DFT results

Within r2SCANh, Ca<sub>6</sub>Cu<sub>6</sub>BiSbP<sub>4</sub> in Amm2 is found to have a volume of 20.3 Å³/atom.

Within r2SCAN+U+rVV10, Mo<sub>9</sub>O<sub>23</sub>F<sub>8</sub> in Pc is found to have a volume of 13.2 Å³/atom.